Calculated properties

Ba2SrCaSb2O in Immm was studied in r2SCAN+rVV10, where its Ba RMS displacement per axis at 298 K equals 0.106 Å, its Sr RMS displacement per axis at 298 K equals 0.093 Å, its Ca RMS displacement per axis at 298 K equals 0.105 Å, its Sb RMS displacement per axis at 298 K equals 0.096 Å and its O RMS displacement per axis at 298 K equals 0.115 Å. Within DFT (r2SCAN), BiYO3 in Pnma, No. 62 is found to have an Y RMS displacement per axis at 298 K of 0.071 Å, a Bi RMS displacement per axis at 298 K of 0.080 Å and an O RMS displacement per axis at 298 K of 0.095 Å. Within DFT (r2SCAN), CaIn2P2 in P63/mmc is found to have a Ca RMS displacement per axis at 298 K of 0.099 Å, an In RMS displacement per axis at 298 K of 0.095 Å and a P RMS displacement per axis at 298 K of 0.088 Å. Within r2SCAN+U, Mg14ZnNiO16 in Pmmm is found to have a Mg RMS displacement per axis at 298 K of 0.063 Å, a Zn RMS displacement per axis at 298 K of 0.066 Å, a Ni RMS displacement per axis at 298 K of 0.058 Å and an O RMS displacement per axis at 298 K of 0.063 Å. Within r2SCAN+rVV10, CuGdBaSe3 in Cmcm, No. 63 is found to have a Ba RMS displacement per axis at 298 K of 0.110 Å, a Gd RMS displacement per axis at 298 K of 0.089 Å, a Cu RMS displacement per axis at 298 K of 0.122 Å and a Se RMS displacement per axis at 298 K of 0.093 Å. Within DFT (r2SCAN), V2Mg2CuO8 in P2_1/c, No. 14 is found to have a Cu RMS displacement per axis at 298 K of 0.078 Å, a Mg RMS displacement per axis at 298 K of 0.078 Å, a V RMS displacement per axis at 298 K of 0.065 Å and an O RMS displacement per axis at 298 K of 0.082 Å. Within DFT (r2SCAN), PtY2Si3 in P6/mmm, No. 191 is found to have an Y RMS displacement per axis at 298 K of 0.076 Å, a Pt RMS displacement per axis at 298 K of 0.071 Å and a Si RMS displacement per axis at 298 K of 0.078 Å. Within DFT (r2SCAN), MnNiSi in Pnma is found to have a Mn RMS displacement per axis at 298 K of 0.070 Å, a Ni RMS displacement per axis at 298 K of 0.065 Å and a Si RMS displacement per axis at 298 K of 0.067 Å. MoInO4 in C2/c, No. 15 was studied in r2SCAN+U, where its In RMS displacement per axis at 298 K equals 0.073 Å, its Mo RMS displacement per axis at 298 K equals 0.063 Å and its O RMS displacement per axis at 298 K equals 0.083 Å. Within DFT (r2SCAN), ScCuSrSe3 in Cmcm, No. 63 is found to have a Sr RMS displacement per axis at 298 K of 0.116 Å, a Cu RMS displacement per axis at 298 K of 0.117 Å, a Sc RMS displacement per axis at 298 K of 0.096 Å and a Se RMS displacement per axis at 298 K of 0.092 Å. Within DFT (r2SCAN), BABF (BaAl(BO3)F2) in P-62c, No. 190 is found to have a Ba RMS displacement per axis at 298 K of 0.088 Å, an Al RMS displacement per axis at 298 K of 0.077 Å, a B RMS displacement per axis at 298 K of 0.079 Å, an O RMS displacement per axis at 298 K of 0.093 Å and a F RMS displacement per axis at 298 K of 0.111 Å. Within DFT (r2SCAN), VYS3 in Pnma, No. 62 is found to have an Y RMS displacement per axis at 298 K of 0.093 Å, a V RMS displacement per axis at 298 K of 0.082 Å and a S RMS displacement per axis at 298 K of 0.087 Å.